Simulation summary

When an In2AlP2As(11-20) slab in No. 156 (8.3-Å-thick slab) is calculated with HSE06@PBE, the electron affinity (EA) is 3.72 eV.

We ran DFT-LDA on a Zn2SSe(11-20) slab in No. 160 (7.8-Å-thick slab) and found that its electron affinity (EA) is 4.01 eV.